Task: estimate the r²SCAN+rVV10 result for a free-standing ZrO2 slab (parent phase: monoclinic P21/c, orientation: (011), cation layers: 8) (biaxial strain ε = +1.5%, bare surfaces) (remark: not checked against measurements; the k-mesh can miss a band edge).
Answer: electron affinity measured from the bulk E_C to the mean of the two surface vacuum levels 2.04 eV

Q: What does rev-vdW-DF2 give for P3V4 in #63 (remark: not checked against measurements)?
A: The ΔH_f(298 K) from V(s) and P(s, black), harmonic approximation is -0.866 eV atom⁻¹.

Q: What does DFT (r2SCAN) give for C trapped at a vacancy of Co in CoSi in #198 (C coordinated by 2 Co and 4 Si, vacancy formation energy included, C from CH4 releasing H2, removed Co referenced to elemental Co) (remark: not checked against measurements)?
A: The E_sol (no ZPE) is 6.32 eV and the heat of solution with zero-point correction is 5.74 eV.

Q: What does LAK on r²SCAN geometries give for ZnO (space group P63mc) doped with 2.6×10²¹ cm⁻³ Sn (6.25% of the Zn sublattice) (neutral dopants in a periodic supercell, undoped r2SCAN lattice parameters, without SOC) (remark: not checked against measurements)?
A: The calculated intrinsic band gap of the host material is 1.464 eV and the calculated HOMO–LUMO gap of the doped supercell over the sampled k-points is 0.979 eV.

Q: What does ωB97M-V/SMD//B3LYP-D4 give for the first intermediate in the aqueous oxidation of the Ge-Si bond of Ge(SiH3)(OH)2-SiH3 (a cluster model of SiGe) by peracetic acid (3 further explicit waters, etchant at 1 mol/L, multistep oxidation; at this point: adduct)?
A: The bond order (Wiberg) of the Ge–Si linkage to the departing fragment is 0.93, the IAO net charge q(Ge) of the central atom is 0.80 e and the IAO charge on the leaving Si is 0.45 e.

Q: What does HSE06 on r²SCAN geometries give for an O atom (bonded to 2 In and 1 Ga; 3.75 Å from the defect) at an O vacancy (charge 0; the missing O was bonded to 2 In and 1 Ga; nearest metals In at 1.9 Å, In at 2.0 Å, Ga at 2.9 Å, Zn at 3.9 Å and Zn at 4.0 Å) in InGaZnO4 (amorphous, low density, 5.53 g/cm³) (remark: such values missed their lab check; a learned potential made the glass)?
A: The nuclear quadrupole coupling constant C_Q of ¹⁷O is 5.44 MHz.

Q: What does ωB97M-V//ωB97X-D3(BJ) give for electron ionization of gaseous Pt(PF3)3 with neutral loss of Pt(PF3)2 to leave PF3⁺ and 2 free electrons (remark: not checked against measurements)?
A: The thermochemical threshold at 0 K is 12.76 eV.

Q: What does RPBE ΔSCF on r²SCAN+rVV10 geometries give for a Cl atom (in Cl2HSi; bonded to Si, and to Ti of the surface; one of 2 alike) of reacted SiHCl3 (split into Cl2HSi (on Si and Ti) and Cl (on Ti)) on bare C54-TiSi2(001) (coverage 0.64 per nm²) (remark: not checked against measurements; the thin slab distorts; the surface is metastable, as it has a lower form; other products may be lower)?
A: The Cl 2p3/2 binding energy plus the adsorbate-free surface's work function minus the 2p3/2 binding energy of Cl bonded to Si in gaseous SiHCl3 is -2.71 eV.

Q: What does r²SCAN+rVV10 give for La in place of Al at the 180° domain wall on (21-30) in wurtzite AlN (an IDB* with a kink every 2½ cells, whose step moves those kinks, charge 0, one defect per 82 Å² of wall) (remark: not checked against measurements; a deeper place may be missing)?
A: The defect binding energy at the domain wall, where positive values favor binding is 0.081 eV.

Task: estimate the harmonic transition-state theory on RPBE//rev-vdW-DF2 result for the reaction CHCHCCO* → C2H2* + CCO* on Cu(111).
Answer: log10 of the forward rate constant in s⁻¹ at 200 °C -0.3, log10 of the forward rate constant in s⁻¹ at 300 °C 2.0, log10 of the forward rate constant in s⁻¹ at 400 °C 3.6 and log10 of the reverse rate constant in s⁻¹ at 300 °C, per site at unit coverages 3.3

Task: estimate the LC-ωPBE-D3(BJ)/SMD//B3LYP-D4 with no outer waters and a literature proton hydration energy result for the aqueous equilibrium [GeF(OH)3(H2O)] ⇌ [GeF(OH)4]⁻ + H⁺ (remark: the same calculation in ωB97M-V/SMD missed its lab check; the method's mean absolute error on like measurements is 4.1 log units).
Answer: pK_a at 25 °C 5.3

Task: estimate the LAK + Boltzmann transport with a constant relaxation time result for C40 Si2V (r2SCAN lattice parameters and atomic positions) (remark: the same calculation in r2SCAN missed its lab check on Hall coefficients for a constant mean free path).
Answer: ordinary Hall coefficient R_0 at 295 K in a weak field parallel to a (negative for electron-like carriers) -3.40 ×10⁻¹⁰ m³/C, ordinary Hall coefficient R_0 in the low-field limit (T = 295 K, H ∥ c, negative for electrons) 2.21 ×10⁻¹⁰ m³/C and orientation-averaged normal Hall coefficient at 295 K (low field, negative for n-type conduction) -1.53 ×10⁻¹⁰ m³/C

Q: What does PBEsol on r²SCAN geometries give for iridium in place of an tungsten atom in amorphous W39Si23N38 (sample mean, one value per site) (remark: not checked against measurements; a learned potential made the glass)?
A: The substitutional formation energy referenced to bulk Ir and bulk W is -0.04 eV.

Q: What does LAK + Landauer transport give for the Σ3 [1-10] (441)/(225) asymmetric tilt boundary in fcc silver (remark: the same calculation in r2SCAN missed its lab check)?
A: The areal resistance is 0.0868 fΩ m², the mean probability of electron backscattering into the (441) grain for incidence from that grain is 8.70 %, the mean probability of electron backscattering into the (225) grain for incidence from that grain is 5.56 % and the Landauer–Büttiker conductance per unit area is 0.8221 ×10¹⁵ S/m².

Q: What does HSE06 ΔSCF on r²SCAN geometries give for an In atom (with a share of the trapped electrons; neighbours O at 2.13, 2.13, 2.22 and 2.31 Å; nearest metal Ga at 2.57 Å; 3.84 Å from the defect) at interstitial H (charge -1; as a hydroxyl; nearest metals Zn at 2.4 Å, Zn at 2.6 Å, Ga at 2.7 Å, In at 2.8 Å and In at 2.8 Å) in a-InGaZnO (In:Ga:Zn = 4:2:3) (remark: not checked against measurements; a learned potential made the glass; metals trap two of the electrons, and in HSE06 such forms are almost never as stable as charge +1; without the cell's charged background, about 0.2 eV higher per unit of positive charge)?
A: The ΔBE(In 3d) relative to the In mean in the defect-free film is -0.38 eV.

Q: What does hybrid DFT (HSE06) give for Fe at the B position in h-BN in #194 (remark: less sure for a partly filled d or f shell; the host's gap may be too narrow; this method missed its lab check)?
A: The (+1/0) CTL above the VBM is 0.69 eV, the (+1/0) CTL below the CBM is 4.83 eV, the (0/−1) CTL above the VBM is 3.68 eV and the (0/−1) CTL below the CBM is 1.83 eV.

Task: estimate the DFT (r2SCAN) result for GaN, layered hexagonal, buckling suppressed by constraint, cation-site dopants Ca (4.17%) and Si (4.17%) (no applied stress, one SQS realization with cell contents Ga44Ca2Si2N48) (remark: not checked against measurements).
Answer: cell length a 3.325 angstrom and c lattice parameter 4.699 angstrom

Task: estimate the DFT (r2SCAN) result for Ru interstitial in a-Hf2Si2O5N2 (in the +4 charge state, mean over the most stable site of each cell) (remark: this method missed its lab check; a learned potential made the glass).
Answer: shortest interatomic distance from Ru 1.84 angstrom

Q: What does LC-ωPBE-D3(BJ)/SMD//B3LYP-D4 give for the aqueous cleavage of the Si-H bond of Si(SiH3)(PH2)(OH)-H (a cluster model of silicon with phosphorus) by OH⁻ (3 further explicit waters, etchant at 1 mol/L, an alternative to the lowest path found, associative path) (remark: this method missed its lab check)?
A: The Δ‡G at 25 °C (greatest increase from the reactants or any preceding local minimum) is 62.2 kJ/mol.

Q: What does harmonic transition-state theory on rev-vdW-DF2 give for the Mo(111)-mediated dissociation MoO((CH3)3CN)_ad → Mo((CH3)3CN)_ad + O_ad (remark: this method missed its lab check on barriers)?
A: The log10 of the forward rate constant in s⁻¹ at 200 °C is 0.4, the log10 of the forward rate constant in s⁻¹ at 300 °C is 2.6, the log10 of the forward rate constant in s⁻¹ at 400 °C is 4.2 and the log10 of the reverse rate constant in s⁻¹ at 300 °C, per site at unit coverages is 8.0.

Task: estimate the r²SCAN+rVV10 result for Ta3 cluster on W(110) (lowest total energy among the structures sampled, no cluster-surface reaction) (remark: this method missed its lab check).
Answer: binding energy per atom relative to isolated adatoms (positive = bound) 0.42 eV, energy to remove one atom from the cluster as an isolated adatom 0.84 eV, ΔE per atom relative to bulk metal 0.49 eV and average energy per atom needed to remove all atoms of the cluster from the surface to vacuum as free atoms 7.81 eV

Q: What does DFT (r2SCAN) give for V_O in a TiN(111)/m-HfO2(001)/TiN(111) stack (interface 1, m-HfO2 side, 4.5 Å from the electrode's surface plane, site bonded to 3 Hf, 6.3×10¹³ /cm²) (remark: one site in one model; only its sign was checked against measurements)?
A: The electron barrier shift (positive for an increase in effective work function) is -0.03 eV.

Task: estimate the optB86b-vdW on r²SCAN geometries result for a substitutional Cu impurity in Ru in #194 (remark: not checked against measurements).
Answer: dissolution energy of Cu, referenced to bulk Cu 0.94 eV

Task: estimate the r²SCAN with semicore states result for an O atom (bonded to 1 In and 2 Ga at 1.82 to 2.14 Å) (the higher in coupling of 2 such) in a-InGaZnO (In:Ga:Zn = 1:3:2) (defect-free, melt-quenched sample 4) (remark: such values missed their lab check; a learned potential made the glass).
Answer: nuclear quadrupole coupling constant C_Q of ¹⁷O 5.19 MHz

Q: What does PBEsol ΔSCF on r²SCAN+rVV10 geometries give for an O atom (in C2H5O; bonded to C, and to Al of the surface) of reacted EtOH (split into C2H5O (on Al) and H (on N)) on clean AlN(10-10) (adsorbed at a surface density of 1.08 × 10¹⁴ per cm²) (remark: not checked against measurements; other products may be lower)?
A: The core-level O 1s binding-energy shift (relative to O bonded to H and C in gaseous EtOH) is -3.13 eV.

Task: estimate the r²SCAN+rVV10//rev-vdW-DF2 result for atomic B on the mixed Ni/Si-terminated NiSi(111) surface (remark: the same calculation in rev-vdW-DF2 missed its lab check).
Answer: formation energy relative to BH3(g) and H2(g) -1.03 eV

Task: estimate the PBE0-D3(BJ) result for the gas-phase reaction In(CH2tBu)Cl2 → InCl2 + CH2tBu.
Answer: r(In-C), leaving ligand, reactant geometry 2.145 angstrom, total bond order to the leaving ligand (Wiberg-Mayer analysis) 0.86, inverse compliance constant of the breaking bond 188 N/m, q_Bader(LG), reactant (LG = leaving group) -0.22 e and electronic dissociation energy to unrelaxed fragments 287 kJ/mol

Q: What does DFT (r2SCAN) give for the 18 Ga atoms in amorphous In-Ga-Zn oxide (In:Ga:Zn = 1:1:2) (defect-free, quenched sample 3) (remark: such values missed their lab check; a learned potential made the glass)?
A: The overall mean magnitude of the ⁷¹Ga NMR quadrupolar coupling C_Q is 16.9 MHz, the mean absolute ⁷¹Ga quadrupolar coupling constant C_Q over the 13 sites coordinated by 4 O atoms is 15.2 MHz and the mean absolute ⁷¹Ga quadrupolar coupling constant C_Q over the 5 sites coordinated by 5 O atoms is 21.3 MHz.

Task: estimate the r²SCAN-D4//ωB97X-D3(BJ) result for the reaction HC3N(g) → C2H(g) + CN(g) (parent molecule: cyanoacetylene) (remark: not checked against measurements).
Answer: BDE(0 K) 6.57 eV

Q: What does DFT (PBEsol) give for wurtzite AlN co-doped with Mg (8.33% of cation sites) and Hf (8.33% of cation sites) (film orientation (0001), 0% biaxial strain, Al40Mg4Hf4N48 simulation cell, one quasi-random structure) (remark: not checked against measurements)?
A: The cell length a is 3.180 angstrom and the c lattice parameter is 5.004 angstrom.

Task: estimate the transition-state theory on HSE06-D3(BJ)//r²SCAN+rVV10 result for the reaction O-[C8H11O2Si]* + Hf(NMe2)4 → O-Hf(NMe2)3* + [C8H11O2Si]NMe2* (Hf(NMe2)4 = tetrakis(dimethylamido)hafnium) at a full inhibitor layer of trimethoxy(phenyl)silane (bound by SiPh(OMe)3 + H* → SiC8H11O2* + CH4O; 2.5 per nm²) on amorphous HfO2 with 6.7 OH per nm² (1.19 nm² cell, gas at 10 Pa) (remark: not checked against measurements; from a constrained structure, not a true saddle; one patch of a glass that a learned potential made; with estimated vibrations).
Answer: log10 of the rate constant from the adsorbed state in s⁻¹ at 250 °C -38.2

Task: estimate the r²SCAN+rVV10 result for a wurtzite-type Al0.67Sc0.33N(0001) capacitor with N-terminated VN(111) electrodes at zero bias (single-domain ordered alloy film of 8 cation planes, less abundant cation in zigzag chains, atomically sharp contacts to rock-salt VN strained to the film, first plane at the interface P points away from) (remark: not checked against measurements; an electrode reconstructed).
Answer: out-of-plane polar offset Δz(cation–anion) at cation plane 7 0.49 angstrom and out-of-plane polar offset Δz(cation–anion) at cation plane 8 0.54 angstrom